Simulation summary

* am-InGaZnO4, Zn atom (bonded to 5 O; 2.81 Å from the defect) at an O vacancy holding two H (charge 0; as two H on metals; the missing O was bonded to 3 In and 1 Zn; nearest metals Zn at 1.9 Å, In at 2.2 Å, In at 2.2 Å, In at 2.3 Å and Zn at 3.0 Å): LAK on r2SCAN geometries (remark: such values missed their lab check; a learned potential made the glass) ⁶⁷Zn quadrupolar coupling constant C_Q 24.2 MHz